Computed values

Compound	System	Theory	Remark	Result
amorphous gallium zinc oxide with an atomic Ga:Zn ratio of 5:1	Ga atom (bonded to 4 O; 2.89 Å from the defect) at an O vacancy holding one H (charge +1; as H on metal; the missing O was bonded to 3 Ga; nearest metals Ga at 1.9 Å, Ga at 2.0 Å, Ga at 2.1 Å, Ga at 3.0 Å and Ga at 3.5 Å)	r²SCAN	such values missed their lab check; a learned potential made the glass; the sign means little, as η is near 1	quadrupole coupling C_Q of ⁷¹Ga 8.6 MHz; field-gradient asymmetry η 0.99
Ga2O3 in the amorphous state	Ga atom (bonded to 6 O; 3.46 Å from the defect) at an O vacancy holding one H (charge -1; as H on metal; the missing O was bonded to 3 Ga; nearest metals Ga at 1.5 Å, Ga at 1.7 Å, Ga at 2.0 Å, Ga at 3.1 Å and Ga at 3.3 Å)	LAK on r2SCAN geometries	such values missed their lab check; a learned potential made the glass; metals trap two of the electrons	quadrupole coupling C_Q of ⁷¹Ga -13.1 MHz
amorphous Ga-Zn oxide (Ga:Zn = 1:1)	Ga atom (bonded to 4 O; 3.78 Å from the defect) at an O vacancy with one H 2.2 Å away (charge -1; as H on metal; the missing O was bonded to 2 Ga and 2 Zn; the metals nearest to the vacant site are Ga at 1.4 Å, Ga at 1.6 Å, Zn at 2.1 Å, Zn at 2.6 Å and Zn at 2.7 Å)	r²SCAN	such values missed their lab check; a learned potential made the glass; metals trap two of the electrons	quadrupole coupling C_Q of ⁷¹Ga 13.6 MHz; field-gradient asymmetry η 0.64
amorphous gallium zinc oxide with an atomic Ga:Zn ratio of 2:1	Ga atom (bonded to 4 O; 3.00 Å from the defect) at an O vacancy holding one H (charge -1; as H on metal; the missing O was bonded to 2 Ga and 2 Zn; nearest metals Ga at 1.8 Å, Zn at 2.1 Å, Zn at 2.1 Å, Ga at 2.4 Å and Ga at 3.3 Å)	HSE06 on r2SCAN geometries	such values missed their lab check; a learned potential made the glass; metals trap two of the electrons; includes a lasting rearrangement of the glass	quadrupole coupling C_Q of ⁷¹Ga 11.2 MHz
amorphous indium gallium oxide with an atomic In:Ga ratio of 1:5	Ga atom (bonded to 4 O; 3.24 Å from the defect) at interstitial H (charge +1; as a hydroxyl; nearest metals Ga at 2.4 Å, Ga at 2.6 Å, Ga at 2.9 Å, Ga at 2.9 Å and In at 3.1 Å)	LAK on r2SCAN geometries	such values missed their lab check; a learned potential made the glass; includes a lasting rearrangement of the glass	quadrupole coupling C_Q of ⁷¹Ga 18.7 MHz
amorphous gallium zinc oxide with an atomic Ga:Zn ratio of 1:2	Ga atom (with a share of the trapped electrons; neighbours O at 1.88, 1.90 and 1.91 Å; nearest metal Zn at 2.42 Å; 4.68 Å from the defect) at interstitial H (charge -1; as a hydroxyl; nearest metals Ga at 2.5 Å, Zn at 2.6 Å, Zn at 2.7 Å, Zn at 2.8 Å and Ga at 2.8 Å)	LAK on r2SCAN geometries	such values missed their lab check; a learned potential made the glass; metals trap two of the electrons, and in HSE06 such forms are almost never as stable as charge +1	quadrupole coupling C_Q of ⁷¹Ga -13.4 MHz; field-gradient asymmetry η 0.54
amorphous In-Ga-Zn-O (In:Ga:Zn = 2:3:1)	Ga atom (with a share of the trapped electrons; neighbours O at 1.87, 1.92 and 1.96 Å; nearest metal In at 3.07 Å; 1.59 Å from the defect) at an O vacancy (charge 0; the missing O was bonded to 2 In and 2 Ga; nearest metals Ga at 1.6 Å, In at 2.0 Å, In at 2.2 Å, Ga at 2.2 Å and Zn at 3.5 Å)	LAK on r2SCAN geometries	such values missed their lab check; a learned potential made the glass	quadrupole coupling C_Q of ⁷¹Ga 8.3 MHz; field-gradient asymmetry η 0.74
amorphous indium gallium oxide with an atomic In:Ga ratio of 2:1	Ga atom (bonded to 4 O at 1.80 to 1.92 Å), defect-free, melt-quenched sample 7	r2SCAN with semicore states	such values missed their lab check; a learned potential made the glass	quadrupole coupling C_Q of ⁷¹Ga -15.3 MHz